When Lu2SnO5 [Cmcm] is calculated with HSE06, on the structure from r²SCAN+rVV10, the electronic contribution to the relative permittivity at the HSE06 level is 3.40.

When antifluorite Li2Te [Fm-3m] is calculated with HSE06, on the structure from r²SCAN+rVV10, the electronic contribution to the relative permittivity at the HSE06 level is 4.64.